DFT results

Within derived from diffusion Monte Carlo on cohesion (with LDA's fixed nodes) and from the RPA on formation and cohesion (on r2SCAN's orbitals), lithium hexafluoroarsenate(V) (R-3) is found to have a shortfall of the RPA's cohesive energy of 0.23 eV per atom.
Si3B22C4 (P1) was studied in derived from diffusion Monte Carlo on cohesion (with LDA's fixed nodes) and from the RPA on formation and cohesion (on r2SCAN's orbitals), where its shortfall of the RPA's cohesive energy equals 0.41 eV per atom.
chalcopyrite magnesium silicon arsenide (I-42d) was studied in derived from diffusion Monte Carlo on cohesion (with LDA's fixed nodes) and from the RPA on formation and cohesion (on r2SCAN's orbitals), where its shortfall of the RPA's cohesive energy equals 0.14 eV per atom.
tricarbon disulfide (Cmce) was studied in derived from diffusion Monte Carlo on cohesion (with LDA's fixed nodes) and from the RPA on formation and cohesion (on r2SCAN's orbitals), where its shortfall of the RPA's cohesive energy equals 0.37 eV per atom.
Within derived from diffusion Monte Carlo on cohesion (with LDA's fixed nodes) and from the RPA on formation and cohesion (on r2SCAN's orbitals), MgB2C2 (Cmce) is found to have a shortfall of the RPA's cohesive energy of 0.38 eV per atom.
beryllium difluoride (I-42d) was studied in derived from diffusion Monte Carlo on cohesion (with LDA's fixed nodes) and from the RPA on formation and cohesion (on r2SCAN's orbitals), where its shortfall of the RPA's cohesive energy equals 0.25 eV per atom.
strontium orthoborate (R-3c) was studied in derived from diffusion Monte Carlo on cohesion (with LDA's fixed nodes) and from the RPA on formation and cohesion (on r2SCAN's orbitals), where its shortfall of the RPA's cohesive energy equals 0.27 eV per atom.
SiAs4Te7 (P-3m1) was studied in derived from diffusion Monte Carlo on cohesion (with LDA's fixed nodes) and from the RPA on formation and cohesion (on r2SCAN's orbitals), where its shortfall of the RPA's cohesive energy equals 0.19 eV per atom.
cristobalite-type phosphoryl nitride (I212121) was studied in derived from diffusion Monte Carlo on cohesion (with LDA's fixed nodes) and from the RPA on formation and cohesion (on r2SCAN's orbitals), where its shortfall of the RPA's cohesive energy equals 0.26 eV per atom.
Within derived from diffusion Monte Carlo on cohesion (with LDA's fixed nodes) and from the RPA on formation and cohesion (on r2SCAN's orbitals), B4N4Se3 (P2) is found to have a shortfall of the RPA's cohesive energy of 0.30 eV per atom.
Within derived from diffusion Monte Carlo on cohesion (with LDA's fixed nodes) and from the RPA on formation and cohesion (on r2SCAN's orbitals), lithium chloride (P63/mmc) is found to have a shortfall of the RPA's cohesive energy of 0.22 eV per atom.
Within derived from diffusion Monte Carlo on cohesion (with LDA's fixed nodes) and from the RPA on formation and cohesion (on r2SCAN's orbitals), B3AsO6 (R3) is found to have a shortfall of the RPA's cohesive energy of 0.32 eV per atom.
NaBaB11C (Imm2) was studied in derived from diffusion Monte Carlo on cohesion (with LDA's fixed nodes) and from the RPA on formation and cohesion (on r2SCAN's orbitals), where its shortfall of the RPA's cohesive energy equals 0.36 eV per atom.
Within derived from diffusion Monte Carlo on cohesion (with LDA's fixed nodes) and from the RPA on formation and cohesion (on r2SCAN's orbitals), alpha-beryllium dichloride (Ibam) is found to have a shortfall of the RPA's cohesive energy of 0.20 eV per atom.
Within derived from diffusion Monte Carlo on cohesion (with LDA's fixed nodes) and from the RPA on formation and cohesion (on r2SCAN's orbitals), chalcopyrite magnesium silicon nitride is found to have a shortfall of the RPA's cohesive energy of 0.17 eV per atom.
Within derived from diffusion Monte Carlo on cohesion (with LDA's fixed nodes) and from the RPA on formation and cohesion (on r2SCAN's orbitals), chalcopyrite BeSiAs2 (I-42d) is found to have a shortfall of the RPA's cohesive energy of 0.12 eV per atom.